Computed values

formula; symmetry; method; formation energy [eV atom⁻¹]; experiment
InPd₄Ge; #26; DFT-r2SCAN; -0.5; -
Cu₃Ca₂Si₅; #115; DFT-r2SCAN; -0.3; -
SrCuSF; P4/nmm; rev-vdW-DF2; -2.2; -
ZnBa₂TeO₆; #166; DFT-r2SCAN; -2.2; -
BaGeTeO₆; #149; DFT-r2SCAN; -2.0; -
1T-TiTe2; P-3m1; r2SCAN+rVV10; -0.8; formation enthalpy = -50.9 kcal/mol
SnPd₆Hf; #225; DFT-r2SCAN; -0.7; -
ZrMg₂O₄; #91; DFT-r2SCAN; -3.2; -
FeLi₂SiO₄; #31; DFT-r2SCAN; -2.4; -
delafossite CuYO₂; #166; DFT-r2SCAN; -2.6; -
YCrO3; Pnma; DFT-r2SCAN; -3.2; -
ZrNi2Si2; I4/mmm; DFT-r2SCAN; -0.8; -
Al₂NbTiGe₂; #38; DFT-r2SCAN; -0.4; -
InRbTe₂; #140; DFT-r2SCAN; -0.9; -
ZnCu₂SiSe₂S₂; #5; DFT-HSE06; -0.6; -
Sn₂Zn₃Ru₂; #62; r2SCAN+rVV10; -0.2; -
Cr₂Ba₂CsF₁₁; #139; r2SCAN+U; -3.6; -
Zn2PN3; Cmc21; DFT-r2SCAN; -0.5; -
NbTeSe; #186; vdW-DF3-opt2; -0.7; -
CuZn2AlS4; I-4; r2SCAN+rVV10; -1.0; -
Ni₅Li; #12; DFT-r2SCAN; 0.0; -
Sc3AlN; Pm-3m; DFT-r2SCAN; -1.2; -
LiNdOTe; P4/nmm; r2SCAN+rVV10; -2.4; -
Fe₂CuLi₃O₆; #12; r2SCAN+U; -1.7; -